Compound & Space group & System & Theory & Remark & ΔE$_f$ [eV] \\
\hline
In2GaAlN4 & P3m1 & neutral Al vacancy, 32-atom cell, from the pure elements & DFT (PBEsol) & - & 8.5 \\
Al4Sb3P & P-43m & neutral Sb interstitial, 32-atom cell, from the pure elements & PET-OMat-S (machine-learned potential) & - & 2.8 \\
GaInCu$_2$O$_4$ & P$\bar{3}$m1, trigonal & O$_{\mathrm{i}}^{0}$, pure-element reservoirs, 32-atom supercell & DFT (PBEsol) & - & -0.3 \\
MgCu4Sn & F-43m & neutral Mg-on-Sn antisite, 24-atom cell, from the pure elements & DFT-LDA & doubtful: it includes the strain energy of another functional's geometry & 0.2 \\
AgAuO & Cmme & neutral O vacancy, 24-atom cell, from the pure elements & DFT (PBEsol) & doubtful & 0.5 \\
NiAl7 & P-1 & neutral N interstitial, 32-atom cell, Ni-rich & DFT-LDA & doubtful: it includes the strain energy of another functional's geometry & -1.6 \\
ordered Sc$_{0.8}$In$_{0.2}$N & R$\bar{3}$m, rhombohedral & In$_{\mathrm{Sc}}^{0}$ (site 2 of 2), pure-element reservoirs, 30-atom supercell & SCAN & doubtful: it includes the strain energy of another functional's geometry & 4.9 \\
La$_2$H$_5$ & I4$_1$/amd, tetragonal & V$_{\mathrm{La}}^{0}$, 28-atom cell, La-rich growth conditions & DFT-LDA & doubtful: it includes the strain energy of another functional's geometry & 3.6 \\
CeY$_2$H$_9$ & P$\bar{3}$m1, trigonal & V$_{\mathrm{Y}}^{0}$, pure-element reservoirs, 36-atom supercell & DFT (PBEsol) & - & 3.3 \\
AlScO$_3$ & R32, rhombohedral & Sc$_{\mathrm{Al}}^{0}$, pure-element reservoirs, 40-atom supercell & r2SCAN meta-GGA & - & -1.2 \\
anatase HfO$_2$ & I4$_1$/amd, tetragonal & V$_{\mathrm{O}}^{0}$, 30-atom cell, O-rich growth conditions & DFT (PBEsol) & doubtful: it includes the strain energy of another functional's geometry & 7.0 \\
HgSiCSe & - & Si$_{\mathrm{Se}}^{0}$ in a sheet, +1.5% in-plane biaxial strain, 36-atom supercell, referenced to the pure elements & revPBE+D3(BJ) & doubtful: it includes the strain energy of another functional's geometry & 0.6 \\
ReO3-type WO$_3$ & - & V$_{\mathrm{W}}^{0}$, 32-atom cell, O-rich growth conditions & DFT (PBE) & doubtful & 9.7 \\
GeSi$_2$N$_4$ & Imma, orthorhombic & H$_{\mathrm{i}}^{0}$, pure-element reservoirs, 28-atom supercell & rSCAN & doubtful: it includes the strain energy of another functional's geometry & 3.1 \\
Ti2HfSrBa2O9 & P3m1, #156 & neutral point defect Sr(i), vs. pure elements, 30 atoms/cell & DFT (PBE) & - & 5.0 \\
CrB-type TaB & - & V$_{\mathrm{Ta}}^{0}$, 28-atom cell, Ta-rich growth conditions & DFT (PBEsol) & - & 5.0 \\